Formula & Space group & Case & Theory & Tensile surface stress averaged over directions [N/m] \\
\hline
(111)-oriented C15 Laves phase BaPd$_2$ surface & Fd$\bar{3}$m, cubic & outermost layer a half layer of Pd, subsurface Ba & r2SCAN & 2.0 \\
CoIrP & F-43m & (110) surface, ending in CoIrP over CoIrP & r2SCAN & 3.1 \\
(100)-oriented Y$_2$MgSi$_2$ surface & P4/mbm, tetragonal & outermost layer a half layer of Mg, subsurface Si & r2SCAN & 0.7 \\
(110)-oriented BaLaBS$_4$ surface & P2$_1$/m, monoclinic & outermost layer B, subsurface a half layer of S and S & r2SCAN & 0.6 \\
Sc3N2 & P-3m1 & (0001) surface, ending in Sc over N & r2SCAN & 0.9 \\
(100)-oriented Sr$_3$AlAs$_3$ surface & Cmce, orthorhombic & outermost layer 2 Sr, subsurface 2 As & r²SCAN+rVV10 & 0.8 \\
(010)-oriented SrMg$_2$Au surface & Cmcm, orthorhombic & outermost layer Sr, subsurface 2 Mg & r2SCAN & 0.3 \\
(11$\bar{2}$0)-oriented HgInAsSe surface & R3m, rhombohedral & outermost layer HgInAsSe, subsurface HgInAsSe & r²SCAN+rVV10 & 0.5 \\